DFT results

- CrRhAs2 in Pmn21: r²SCAN (remark: metallic, and in good metals electrons carry most of the heat) bulk modulus divided by modulus of rigidity 1.99, longitudinal wave speed c_L 5.22 km/s, transverse elastic wave velocity v_t 2.86 km/s, Debye sound velocity v_D 3.19 km/s, characteristic Debye temperature Θ 379 K, minimum lattice thermal conductivity 0.97 W/m-K
- V2MnAl in Immm: r²SCAN (remark: metallic, and in good metals electrons carry most of the heat) bulk modulus divided by modulus of rigidity 1.20, longitudinal wave speed c_L 6.10 km/s, transverse elastic wave velocity v_t 3.83 km/s, Debye sound velocity v_D 4.21 km/s, characteristic Debye temperature Θ 525 K, minimum lattice thermal conductivity 1.3 W/m-K
- SrPt₄B₄ (strontium platinum boride) in #87: r²SCAN (remark: metallic, and in good metals electrons carry most of the heat) bulk modulus divided by modulus of rigidity 5.10, longitudinal wave speed c_L 4.34 km/s, transverse elastic wave velocity v_t 1.71 km/s, Debye sound velocity v_D 1.94 km/s, characteristic Debye temperature Θ 241 K, minimum lattice thermal conductivity 0.75 W/m-K
- HfTa₃C₂ (hafnium tantalum carbide) in #164: r²SCAN (remark: metallic, and in good metals electrons carry most of the heat) bulk modulus divided by modulus of rigidity 1.67, longitudinal wave speed c_L 5.40 km/s, transverse elastic wave velocity v_t 3.12 km/s, Debye sound velocity v_D 3.46 km/s, characteristic Debye temperature Θ 424 K, minimum lattice thermal conductivity 1.1 W/m-K